[Tersoff (force field)] cubic diamond (C), +3% uniaxial strain along [001]: elastic strain energy = 16.37 meV per atom, uniaxial stress σ (positive in tension) = 30.55 GPa
[DFT (PBE)] α-quartz SiO2 (P3_221), -3% biaxial strain in the (0001) plane: elastic strain energy = 6.503 meV per atom, half-trace of the in-plane stress tensor (compression negative) = -2.916 GPa
[DFT (PBE)] ordered Ge0.5Si0.5O2 (C2), -1.2% biaxial strain in the (001) plane: elastic strain energy = 1.058 meV per atom, half-trace of the in-plane stress tensor (compression negative) = -0.852 GPa
[PET-OMat-S (machine-learned potential)] AlN, sheet, +1.6% biaxial strain in its plane: elastic strain energy = 13.30 meV per atom, average in-plane stress (tensile positive) = 3.019 N/m
[MEAM (force field)] FeAl (Pm-3m), +2% biaxial strain in the (001) plane, other dimensions held: elastic strain energy = 7.624 meV per atom, half-trace of the in-plane stress tensor (compression negative) = 4.655 GPa
[PET-OMat-S (machine-learned potential)] VB (Fm-3m), -0.75% uniaxial strain along [110]: elastic strain energy = 0.433 meV per atom, uniaxial stress σ (positive in tension) = -2.016 GPa
[PET-OMat-S (machine-learned potential)] VTiSi4 (F222), -3.6% biaxial strain in the (100) plane: elastic strain energy = 47.69 meV per atom, half-trace of the in-plane stress tensor (compression negative) = -16.92 GPa
[DFT (PBEsol)] Sn2HfGeO8 (Pmmm), +0.8% biaxial strain in the (100) plane: elastic strain energy = 1.492 meV per atom, half-trace of the in-plane stress tensor (compression negative) = 2.534 GPa
[PET-OMAD-S+D3(BJ) (machine-learned potential)] Zn6SeTe5 (P3m1), -2% uniaxial strain along [1-100]: elastic strain energy = 2.166 meV per atom, uniaxial stress σ (positive in tension) = -1.309 GPa
[PET-OMAD-S+D3(BJ) (machine-learned potential)] LuLaSi2O7 (C2), +2.25% shear strain between [100] and [010]: elastic strain energy = 0.843 meV per atom, stress in shear = 0.872 GPa
[PET-MAD-S 1.6 (machine-learned potential)] NbTiSr2O6 (P4/mmm), +0.5% uniaxial strain along [100]: elastic strain energy = 0.298 meV per atom, uniaxial stress σ (positive in tension) = 1.513 GPa
[DFT (PBE)] InGaAlSb3 (P3m1), +0.5% biaxial strain in the (0001) plane: elastic strain energy = 0.442 meV per atom, half-trace of the in-plane stress tensor (compression negative) = 0.467 GPa
[MACE-MPA-0 (machine-learned potential)] CrB-type YSi, +1.2% biaxial strain in the (100) plane: elastic strain energy = 3.012 meV per atom, half-trace of the in-plane stress tensor (compression negative) = 1.826 GPa
[DFT (PBE)] ZrAg2BaTe4 (Cmm2), +1% uniaxial strain along [100]: elastic strain energy = 0.291 meV per atom, uniaxial stress σ (positive in tension) = 0.262 GPa
[SevenNet-0 (machine-learned potential)] InSc6YN8 (C2/m), +1.6% uniaxial strain along [001]: elastic strain energy = 2.045 meV per atom, uniaxial stress σ (positive in tension) = 3.321 GPa
[PBE+D3(BJ)] α-Bi2SeO5 (Aem2), +0.8% biaxial strain in the (001) plane: elastic strain energy = 0.499 meV per atom, half-trace of the in-plane stress tensor (compression negative) = 0.618 GPa
[MEAM (force field)] FeCo (P-6m2), -1.5% biaxial strain in the (0001) plane: elastic strain energy = 5.732 meV per atom, half-trace of the in-plane stress tensor (compression negative) = -5.546 GPa
[DFT (PBEsol)] GeSi2O6 (C222), +1.2% biaxial strain in the (001) plane: elastic strain energy = 1.452 meV per atom, half-trace of the in-plane stress tensor (compression negative) = 1.373 GPa
[PET-OMat-S+D3(BJ) (machine-learned potential)] Hf2SnSiO8 (P-1), +1% biaxial strain in the (010) plane: elastic strain energy = 2.546 meV per atom, half-trace of the in-plane stress tensor (compression negative) = 3.562 GPa
[DFT (PBE)] ordered Hf0.25Zr0.25Ti0.5O2 (Pm), +1% uniaxial strain along [001]: elastic strain energy = 0.217 meV per atom, uniaxial stress σ (positive in tension) = 0.326 GPa
[PBE+D3(BJ)] InGaS2 (P-6m2), -3.6% uniaxial strain along [0001], other dimensions held: elastic strain energy = 4.852 meV per atom, uniaxial stress σ (positive in tension) = -1.830 GPa
[PET-OMat-S (machine-learned potential)] Hf2In2O7 (C2/m), +1.5% shear strain between [010] and [100]: elastic strain energy = 0.364 meV per atom, stress in shear = 0.512 GPa
[PET-OMAD-S (machine-learned potential)] AgSrSF (P4/nmm), -1.2% uniaxial strain along [001]: elastic strain energy = 0.378 meV per atom, uniaxial stress σ (positive in tension) = -0.568 GPa
[DFT (PBE)] ordered Ge0.2Si0.8 (R3m), -2% uniaxial strain along [0001]: elastic strain energy = 4.534 meV per atom, uniaxial stress σ (positive in tension) = -3.430 GPa
[PET-MAD-S 1.6 (machine-learned potential)] RbC8 (P6/mmm), -2% biaxial strain in the (0001) plane: elastic strain energy = 19.21 meV per atom, half-trace of the in-plane stress tensor (compression negative) = -12.35 GPa
[DFT (PBEsol)] HfY2GeO7 (Cm), +1.6% uniaxial strain along [010], other dimensions held: elastic strain energy = 1.361 meV per atom, uniaxial stress σ (positive in tension) = 2.170 GPa
[rigid-ion Morse (force field)] MgSr2BaGe2O8 (P-3m1), -3% biaxial strain in the (0001) plane: elastic strain energy = 16.30 meV per atom, half-trace of the in-plane stress tensor (compression negative) = -6.437 GPa
[GFN1-xTB (tight binding)] beta-Sn (I4_1/amd), -1% biaxial strain in the (001) plane: elastic strain energy = 3.784 meV per atom, half-trace of the in-plane stress tensor (compression negative) = -2.798 GPa
[DFT (PBEsol)] Hf4Sn2SiGeO16 (P-4m2), +0.8% uniaxial strain along [110]: elastic strain energy = 0.218 meV per atom, uniaxial stress σ (positive in tension) = 0.817 GPa
[SevenNet-0 (machine-learned potential)] Ni7Pd (Pmmm), +1.5% biaxial strain in the (001) plane: elastic strain energy = 5.303 meV per atom, half-trace of the in-plane stress tensor (compression negative) = 4.893 GPa
[MACE-MPA-0 (machine-learned potential)] VCr2As2I2 (C2/m), +1.6% uniaxial strain along [001]: elastic strain energy = 0.591 meV per atom, uniaxial stress σ (positive in tension) = 0.470 GPa
[DFT (PBEsol)] ordered In0.25Ga0.75As0.5Sb0.5 (Pm), -1% biaxial strain in the (001) plane: elastic strain energy = 2.092 meV per atom, half-trace of the in-plane stress tensor (compression negative) = -1.184 GPa